Calculated properties

compound & space group & method & average volume per atom [A^3/atom] \\
\hline
Fe$_{3}$Ni$_{2}$Si$_{3}$ (iron nickel silicide) & P6$_{3}$/mcm, hexagonal & r2SCAN & 11.2 \\
intermetallic Zr$_{2}$Nb$_{6}$Fe$_{11}$ & P-6m2, hexagonal & r2SCAN & 14.7 \\
Y$_{3}$NiO$_{6}$ (yttrium nickel oxide) & Cmc2$_{1}$, orthorhombic & r2SCAN+U & 13.2 \\
Sc$_{4}$Ge$_{4}$NO$_{2}$F$_{27}$ & P1, triclinic & r2SCAN+rVV10 & 14.6 \\
ordered Hg$_{0.5}$Zn$_{0.5}$O & R-3m, rhombohedral & r2SCAN & 13.4 \\
Sc2In3Ti6S16 & R3m & r2SCAN & 21.1 \\
CrC$_{3}$O$_{6}$ & P-1, triclinic & r2SCAN+U+rVV10 & 10.4 \\
LaBeSi$_{2}$ (lanthanum beryllium silicide) & C2/m, monoclinic & r2SCAN & 19.2 \\
Ba2GaO3 & P-1 & r2SCAN & 18.9 \\
SnGe5Si & C2 & r2SCAN & 23.9 \\
YNi$_{2}$F$_{7}$ (yttrium nickel fluoride) & P2$_{1}$2$_{1}$2$_{1}$, orthorhombic & r2SCAN+U & 11.4 \\
ThCu$_{5}$Sb$_{3}$ (thorium copper antimonide) & P4/nmm, tetragonal & r2SCAN+rVV10 & 18.2 \\